{"compound": "perovskite BaTiO3 with 1 Al substituting for Ti and 1 H interstitial per 8 formula units", "system": "most favorable arrangement found, cell and ions relaxed, space group P1, pseudo-cubic axes with a ≤ b ≤ c, monodomain fixed-strain response at 0 K", "method": "DFT (PBEsol)", "remark": "the same calculation in r2SCAN+rVV10 missed its lab check; the cell is polar, so this may be a frozen ferroelectric's response", "lowest principal static permittivity": 34.3, "middle principal static permittivity": 56.4, "highest principal static permittivity": 213}
{"compound": "diamond cubic Si", "space_group": "Fd-3m", "system": "Sn_Si–N_i center, overall spin moment 0 μB when the defect charge is +1, 1 μB when it is 0", "method": "HISS", "remark": "such barriers missed their lab check, and real ones can be far lower", "Marcus capture barrier (electron capture at charge +1) [eV]": 0.50, "classical capture barrier from the configuration-coordinate curves (hole capture at charge 0) [eV]": 1.36, "Marcus capture barrier (hole capture at charge 0) [eV]": 0.85}